Q: What does HSE06 (partly with r2SCAN force constants) + T-matrix and Boltzmann transport give for a Ge substitutional on As (GeAs) in AlAs (aluminium arsenide) (charge state +1, 2 unpaired electrons, free-carrier scattering neglected, defect concentration 1 × 10²⁰ cm⁻³) (remark: the same calculation in r2SCAN missed its lab check on dopants that give free carriers; the defect's scattering is probably a little low; leaves out scattering by the defect's spin or reorientation; rough, as its electronic state depends on the k-points)?
A: The κL (300 K, boundary MFP 20 nm) is 6.45 W/mK, the κL (300 K, boundary MFP 100 nm) is 12.4 W/mK and the κL (300 K, boundary MFP 1000 nm) is 21.0 W/mK.

Q: What does RPBE + harmonic transition-state theory on rescaled r2SCAN geometries and vibrations give for interstitial S (S_i) diffusion in WN (tungsten mononitride) (Pm-3m, no. 221) (in its equilibrium configuration S kicks out a host N atom and occupies its site) (remark: not checked against measurements; the lowest interstitial has a host atom off its site, which may take a high barrier to reach; in the undisturbed crystal it would dissolve less, bind to vacancies more strongly and perhaps move faster; one saddle of the network is mostly a move of host atoms, with an assumed prefactor; a lower path may have been missed; most of the impurity would be trapped at vacancies, so a measured diffusivity would be lower)?
A: The common logarithm of the diffusion constant in m² s⁻¹ at 100 °C is -62.9, the common logarithm of the diffusion constant in m² s⁻¹ at 400 °C is -38.0, the common logarithm of the diffusion constant in m² s⁻¹ at 800 °C is -26.4, the diffusion activation energy Q (from the slope of the Arrhenius plot at 400 °C) is 4.14 eV and the base-10 logarithm of the Arrhenius prefactor for diffusion in m²/s at 400 °C is -6.9.

Task: estimate the HSE06 ΔSCF on r2SCAN+rVV10 geometries result for a surface O atom (bonded to 3 Al, and to Ta of the adsorbate; level with the adsorbate-free surface's top heavy atom; one of 3 alike) beside intact adsorbed TaF5 on bare α-Al2O3(0001) (coverage 0.73 per nm²) (remark: its lab check passed, but had no case like this).
Answer: O 1s BE (vs. E_vac of the adsorbate-free surface, one-point calibration to experiment) 536.38 eV and O 1s core-level shift with respect to the substrate line 1.14 eV

Q: What does RPBE on rescaled r2SCAN geometries give for a substrate-free layer, 3.06 nm thick, parallel to the (11-20) plane of WC (tungsten monocarbide) (P-6m2, no. 187) (at 300 K, for charge transport in the [1-100] direction in a slab of 21 atomic planes) (remark: not checked against measurements; functionals differ widely on its moments)?
A: The width-normalized ballistic conductance is 10.2 G₀/nm, the G_ballistic/A is 0.257 ×10¹⁵ S/m², the ballistic conductance per unit area normalised by its bulk value is 0.936, the bulk-normalized conductivity (CRTA, same τ as bulk) is 0.743 and the majority-spin fraction of the ballistic conductance is 53 %.

Q: What does DFT-r2SCAN give for decohesion at a (111) layer of silicon atoms substituting for cobalt in CoSi2 (cobalt disilicide) (Fm-3m, no. 225) (fluorite-type, coverage 2.05 Si atoms per square nanometre (1 in 4 2D primitive cells), no net cell charge, fracture plane between layers 1.53 Å apart, Si terminating both halves) (remark: not checked against measurements)?
A: The change in unrelaxed cleavage energy per Si atom with respect to the pristine crystal is -0.67 eV, the peak tensile stress in unrelaxed cleavage is 29.8 GPa and the change in peak cohesive stress (σ_max − σ_max,pure)/σ_max,pure is -2.9 %.

Q: What does rev-vdW-DF2//r2SCAN+rVV10 give for initially unpassivated niobium (110) surface with nitrogen adsorbed to an areal density of 4.3 atoms/nm² (surface area of 0.92 nm² per cell) (remark: r2SCAN+rVV10 missed its lab check on level shifts)?
A: The electronic work function is 4.45 eV and the work-function difference, modified minus unmodified surface is -0.27 eV.

Q: What does DFT-HSE06 give for the Bi-Au pair (BiSi–AuSi) in Si (elemental silicon) (charge +1, spin 3/2, about C3v symmetry, nucleus: Si with 3 Si at 2.34 Å and 1 Au at 2.41 Å, 2.41 Å from the atom with the most spin, mean of 3 alike) (remark: the ground state is unsure; the isotropic part lacks core polarization)?
A: The A_iso(²⁹Si) is -22.2 MHz and the ²⁹Si dipolar hyperfine coupling T (A∥ = a_iso + 2T) is -11.3 MHz.

Task: estimate the LAK on r2SCAN geometries result for a Ga atom (bonded to 6 O; to 5 O without the defect; 2.54 Å from the defect) at interstitial H (charge +1; as a hydroxyl; nearest metals Ga at 2.5 Å, Zn at 2.6 Å, Zn at 2.8 Å, In at 2.9 Å and In at 2.9 Å) in amorphous In-Ga-Zn-O (In:Ga:Zn = 2:3:1) (remark: such values missed their lab check; a learned potential made the glass).
Answer: quadrupole interaction constant C_Q of the ⁷¹Ga nucleus -23.7 MHz

Task: estimate the rev-vdW-DF2 result for the band of the antisymmetric N-C stretch of CH3 bonded to N (mixed with the rock of CH3 bonded to N; the higher in wavenumber of 2 such; 4 modes per cell) at the reacting site after the step Ta(NMe2)5 → Ta(NMe2)4* + NMe2* on bare ruthenium (0001) substrate (in-plane cell area of 1.0 nm²) (remark: the product may have lower forms).
Answer: avg. bond length (stretching bonds) 1.459 angstrom

Task: estimate the DFT-r2SCAN result for an extra Ti atom in amorphous Ta40W35Si25 (relaxed from the largest voids, mean over sites) (remark: not checked against measurements; a learned potential made the glass; the glass settled further at some sites).
Answer: heat of solution relative to bulk Ti 0.68 eV

Q: What does G0W0@ωB97X-D3(BJ)//ωB97X-D3(BJ) give for gaseous Rh(hfac)(CO)2 (name: dicarbonyl(hexafluoroacetylacetonato)rhodium) (remark: not checked against measurements)?
A: The vertical ionization energy from occupied level 31 (counted from the HOMO, degenerate levels as one) is 33.0 eV, the vertical ionization energy from occupied level 32 (counted from the HOMO, degenerate levels as one) is 35.6 eV and the vertical ionization energy from occupied level 33 (counted from the HOMO, degenerate levels as one) is 38.4 eV.

Q: What does DD-r2SCAN give for a C substitutional on O (CO) in HfO2 (hafnium dioxide) (Pca2_1, no. 29) (O site, CN = 3 (Hf), d_avg = 2.10 Å, M = 0 μB (q = 0), 1 μB (q = -1), metastable at q = -1) (remark: a lower electronic state was found; such values missed their lab check)?
A: The Eem^vert (e⁻ capture, initial q = 0) is 0.12 eV, the vertical defect-to-conduction-band transition energy, initial charge -1 is 4.80 eV, the Eem for hole capture at q = -1 (vertical, if radiative) is 2.08 eV and the vertical hole photoionization energy of the defect in charge state 0 is 6.75 eV.

Q: What does r2SCAN with semicore states give for a Zn atom (bonded to 4 O at 1.92 to 1.99 Å) in amorphous In-Ga-Zn oxide (In:Ga:Zn = 2:1:3) (defect-free, quenched sample 6) (remark: such values missed their lab check; a learned potential made the glass)?
A: The C_Q (e²qQ/h) of ⁶⁷Zn is 12.1 MHz.

Q: What does LAK on r2SCAN geometries give for an In atom (bonded to 6 O; 2.86 Å from the defect) at interstitial H (charge -1; as a hydroxyl; nearest metals In at 2.6 Å, In at 2.7 Å, In at 2.8 Å, In at 2.8 Å and In at 2.9 Å) in amorphous In2O3 (remark: such values missed their lab check, which had only other elements; a learned potential made the glass; metals trap two of the electrons, and in HSE06 such forms are almost never as stable as charge +1; includes a lasting rearrangement of the glass)?
A: The QCC C_Q for In-115 is -100 MHz.

Q: What does PBEsol on r2SCAN+rVV10 geometries give for a (001)-stacked superlattice of perovskite-structured SrTiO3 and SrHfO3 ((3,1) stacking, σ = 0, Pc, pseudocubic setting, a ≤ b) (remark: this method missed its lab check; its symmetry isn't settled)?
A: The electronic dielectric constant along a is 5.55, the ε∞ (E ∥ b) is 5.55 and the ε∞ along c is 5.69.

Task: estimate the RPBE on r2SCAN geometries result for the recoil ejection of Si from the surface of bare Si0.5Ge0.5(100), with buckled dimers (p(2×2)) (kick along the outward normal to the Si atom, which has 2 Si-Si and 1 Si-Ge bonds to the surface and lies 0.94 Å below the highest atom, 1.22 nm² cell at 0 K) (remark: not checked against measurements).
Answer: E_removal (neutral Si to infinite separation, unrelaxed) 5.63 eV